First-principles data

r2SCAN+rVV10 run on t-phase (P42/nmc) HfO2 with W dopants on 12.5% and compensating vacancies on 6.25% of the cation sublattice, zero pressure, one Hf26W4O64 SQS (remark: the tetragonal cell is distorted, and is tetragonal only on average) finished: mean Born effective charge of W = 6.61 e, mean Born effective charge of Hf = 5.32 e, mean Born effective charge of O = -2.57 e